First-principles data

| Crystal | Space group | Theory | Result |
|---|---|---|---|
| berthierite (FeSb2S4) | Pnma | DFT-r2SCAN | magnetic moment per atom 0.00 Bohr magnetons per atom |
| In2AlCrS6 | C2/c | DFT-r2SCAN | effective electron mass at 6° to the ab-plane normal 1.7 mₑ; electron mass 6° off the a-axis 3.0 mₑ; electron effective mass along b 4.2 mₑ |